Calculated properties

Within DD-PBE0 on HSE06 geometries, a Ge–O defect pair (Ge_Zr–O_i) in monoclinic ZrO2 (charge +1, spin 1/2, about C1 symmetry, nucleus: Zr with 8 O at 2.07 to 2.83 Å, 2.21 Å from the atom with the most spin) (remark: the isotropic part lacks core polarization) is found to have a ⁹¹Zr dipolar hyperfine term T (A∥ = a_iso + 2T) of -1.31 MHz.
Within HSE06, a W–H defect pair (W_Hf–H_i) in ordered Hf0.5Zr0.5O2 [Pc] (polar orthorhombic phase, Hf and Zr in alternate (001) planes, charge +1, spin 1, about C1 symmetry, nucleus: Zr with 7 O at 2.03 to 2.27 Å, 3.37 Å from the atom with the most spin) (remark: hardly checked against measurements for such a metal; the isotropic part lacks core polarization) is found to have a ⁹¹Zr dipolar hyperfine term T (A∥ = a_iso + 2T) of -0.36 MHz.
Within PBEsol on HSE06 geometries, a C–Zr defect pair (C_O–Zr_Hf) in o-HfO2 [Pca21] (charge -1, spin 1/2, on the O site with 4 Hf at a mean 2.18 Å, about C1 symmetry, nucleus: Zr with 6 O at 2.05 to 2.29 Å and 1 C at 2.19 Å, part of the defect, 2.19 Å from the atom with the most spin) (remark: this charge is never the stable one; the electron may be partly the host's own; the isotropic part lacks core polarization) is found to have a ⁹¹Zr dipolar hyperfine term T (A∥ = a_iso + 2T) of -8.31 MHz.
A N–N defect pair (N_O–N_O) in zircon-type ZrSiO4 (charge +1, spin 1/2, about C1 symmetry, nucleus: Zr with 6 O at 2.06 to 2.42 Å and 2 N at 2.16 to 2.25 Å, 2.16 Å from the atom with the most spin) was studied in HSE06 (remark: a lower, rearranged state exists; the isotropic part lacks core polarization), where its ⁹¹Zr dipolar hyperfine term T (A∥ = a_iso + 2T) equals -2.54 MHz.